At the HSE06-D3(BJ)//r²SCAN+rVV10 level, the reaction O-H* + Hf(NEtMe)4 → O-Hf(NEtMe)3* + HNEtMe (first ligand exchange) on hydroxylated bixbyite In2O3(111) surface with a bridging OH density of 3.4 nm⁻² (1.78 nm² cell) (remark: r2SCAN+rVV10 missed its lab check on barriers; a barrierless path may exist; the path ends above the lowest product, and the step's own rise may be far lower) shows an overall reaction barrier, maximum energy rise from any state to a subsequent state, including product desorption of 1.15 eV.

According to PBEsol, the band of the rock of CH3 bonded to Si (the 2nd highest in wavenumber of 3 such; 2 modes per cell) at the reacting site before the step O-SiMe3* + Al2Me6 → O-Al2Me5* + SiMe4 (earlier: SiMe3(NMe2) binds at O-H and loses NMe2 as HNMe2) on hydroxylated (0001) surface of α-Al2O3 at a bridging OH coverage of 15.3 nm⁻² (1.4 nm² cell) (remark: not checked against measurements) has an IIR per cell (E ⊥ surface) of 4.2 km/mol.

According to r²SCAN+rVV10, initially bare rutile GeO2(110), after replacing 8.4 O per nm² by S (1.07 nm² cell) (remark: a rebuilt layer, which a real surface needn't reach; from a provisional projection; sensitive to the slab's thickness) has an arithmetic mean of the S-Ge ICOHP over added S atoms bonded to 2 Ge of -6.04 eV and a mean ICOBI per S–Ge bond, added S with 2 Ge neighbors of 0.85.

According to HSE06 on r²SCAN+rVV10 geometries, vacancy-compensated Ge-doped zinc-blende ZnO (Ge on 4.17% and vacancies on 4.17% of cation sites) (stress-free, one quasi-random Zn44Ge2O48 cell) (remark: not checked against measurements) has a valence band edge relative to the wurtzite VBM, with levels aligned at the anions of 0.10 eV and a CBO with respect to the wurtzite phase (anion-aligned, positive if higher than in wurtzite) of -0.13 eV.